[the study of doping limits (r2SCAN+rVV10, against HSE06's band edges)] Ge3TeSe2 in C2/m: p-type doping limit relative to the valence band maximum = -1.52 eV, n-type doping limit below the CBM = 0.32 eV, lower of the n-type and p-type doping limits = -1.52 eV
[the study of doping limits (r2SCAN, against HSE06's band edges)] tristrontium aluminate in R3c: p-type doping limit relative to the valence band maximum = 1.60 eV
[the study of doping limits (r2SCAN, against HSE06's band edges)] AgZn2O(BO3) in P21/c: p-type doping limit relative to the valence band maximum = 0.97 eV
[the study of doping limits (r2SCAN+rVV10, against HSE06's band edges)] Ba3P14 in P21/c: p-type doping limit relative to the valence band maximum = 0.05 eV
[the study of doping limits (r2SCAN, against HSE06's band edges)] rhombohedral LaAlO3 in R-3c: p-type doping limit relative to the valence band maximum = 0.91 eV, n-type doping limit below the CBM = 0.11 eV
[the study of doping limits (r2SCAN, against HSE06's band edges)] Cd2SeS in Pna21: p-type doping limit relative to the valence band maximum = -0.14 eV, n-type doping limit below the CBM = -0.931 eV
[the study of doping limits (r2SCAN, against HSE06's band edges)] rock-salt BaO in Fm-3m: p-type doping limit relative to the valence band maximum = 0.30 eV, n-type doping limit below the CBM = -0.73 eV, lower of the n-type and p-type doping limits = -0.73 eV
[the study of doping limits (r2SCAN+rVV10, against HSE06's band edges)] CdBe4Te5 in I-4: p-type doping limit relative to the valence band maximum = -0.71 eV, n-type doping limit below the CBM = 0.89 eV